DFT results

1. silicon vacancy near the interface between SiO2 and Si0.75Ge0.25(110) strained to the Si lattice, 4.7 Å into the Si0.75Ge0.25 from interface 1, at a site bonded to 1 Ge + 3 Si: TASK (remark: one site in one model; the same calculation in HSE06 missed its lab check) trap energy ET − EV for the 0/-1 transition, with respect to the Si0.75Ge0.25 valence band 0.48 eV, trap energy ET − EV for the -1/-2 transition, with respect to the Si0.75Ge0.25 valence band 0.74 eV
2. H_i near the HfO2/SiO2/Si0.75Ge0.25(001) interface (Si0.75Ge0.25 strained to Si), 1.4 Å into the amorphous SiO2 from interface 4, the lower (001) face of Si0.75Ge0.25 against SiO2, bonded to 1 Si at charge +1, bonded to 1 Si at charge -1: DFT-HSE06 (remark: one site in one model; its rebonding leaves an atom further out short of a bond; this method missed its lab check) trap energy ET − EV for the 0/-1 transition, with respect to the Si0.75Ge0.25 valence band 0.70 eV, distance below the Si0.75Ge0.25 CBM of the Fermi level at which charge states 0 and -1 have equal formation energy 0.21 eV, (0/-1) charge transition level above the VBM of amorphous HfO2 4.21 eV, (0/-1) charge transition level below the CBM of amorphous HfO2 1.34 eV, (0/-1) charge transition level above the VBM of amorphous SiO2 4.80 eV, (0/-1) charge transition level below the CBM of amorphous SiO2 2.67 eV
3. interstitial H near the interface of pseudomorphic Si on Si0.75Ge0.25(001), 2.7 Å into the Si0.75Ge0.25 from interface 1, bonded to 2 Si at charge +1, bonded to 1 Si at charge -1: DFT-HSE06 (remark: one site in one model; this method missed its lab check) trap energy ET − EV for the +1/-1 transition, with respect to the Si0.75Ge0.25 valence band 0.58 eV, distance below the Si0.75Ge0.25 CBM of the Fermi level at which charge states +1 and -1 have equal formation energy 0.43 eV, Et − Ev (+1/-1), Si 0.74 eV, E_CBM(Si) − ε(+1/-1) 0.24 eV